cubic-derived (Fm-3m) HfO2 (111) film with 5 layers of metal ions and vacuum on both sides, at +1.5% biaxial strain, bare, held to its symmetry by one-shot HSE06 on r2SCAN+rVV10 orbitals and geometries (remark: not checked against measurements; keeps its phase only while its symmetry is held; the k-mesh can miss a band edge) -> electron affinity from the bulk CBM, averaged over both surfaces 2.34 eV
free-standing (100) slab of monoclinic (P21/c) ZrO2 with 6 cation layers, adsorbate-free (2 × 1) surface unit cell by HSE06 on r2SCAN+rVV10 geometries (remark: not checked against measurements; the k-mesh can miss a band edge) -> electron affinity from the bulk CBM, averaged over both surfaces 3.30 eV
a free-standing (100) film of 6 cation layers cut from brookite (Pbca) TiO2, indexed on a 9.2 × 5.4 × 5.1 Å cell, bare by one-shot HSE06 on r2SCAN+rVV10 orbitals and geometries (remark: not checked against measurements; one-shot gaps come out too wide in this compound; the k-mesh can miss a band edge) -> electron affinity referenced to the mean vacuum level of the two surfaces 4.54 eV, calculated energy gap (counting any surface states) 4.27 eV
unsupported 8-cation-layer (011) slab cleaved from ferroelectric o-Hf0.5Zr0.5O2 (Pca21), polarization along c, alternating Hf and Zr planes, 1 Cl⁻ adsorbed on the positive surface and as many H⁺ on the negative surface per 37 Å² cell by one-shot HSE06 on r2SCAN+rVV10 orbitals and geometries (remark: not checked against measurements; sensitive to the arrangement of H; the k-mesh can miss a band edge) -> electron affinity (EA) based on the bulk conduction band edge, on the face with positive polarisation charge 3.75 eV, χ (bulk CBM, P⁻ surface) 1.10 eV
a free-standing (10-10) film of 2 cation layers cut from hexagonal (P-3m1) La2O3, indexed on a 3.9 × 3.9 × 6.1 Å cell, bare by HSE06 on r2SCAN+rVV10 geometries (remark: not checked against measurements; it may have no barrier to the lower form; only metastable; the k-mesh can miss a band edge) -> electron affinity from the bulk CBM, averaged over both surfaces 1.27 eV
(110)-cut slab of B1-AlN (Fm-3m) with 6 cationic layers and vacuum on both sides, bare surfaces by one-shot HSE06 on r2SCAN+rVV10 orbitals and geometries (remark: not checked against measurements; the k-mesh can miss a band edge) -> electron affinity from the bulk CBM, averaged over both surfaces 0.17 eV
freestanding corundum-type Al2O3 (α phase, R-3c) nanosheet with (11-20) faces and a thickness of 6 cation layers, indexed to lattice parameters 4.8, 4.8 and 13.0 Å, peroxo groups on both faces, from 1 added O per 36 Å² cell on each by one-shot HSE06 on r2SCAN+rVV10 orbitals and geometries (remark: not checked against measurements; the k-mesh can miss a band edge) -> electron affinity from the bulk CBM, averaged over both surfaces 1.65 eV
(100) slab in vacuum with 8 cation layers cleaved from bulk α-PbO2-type SnO2 (space group Pbcn), clean slab, indexed to a 4.7 × 5.7 × 5.2 Å bulk cell by r2SCAN+rVV10 (remark: not checked against measurements; the k-mesh can miss a band edge) -> electron affinity from the bulk CBM, averaged over both surfaces 6.80 eV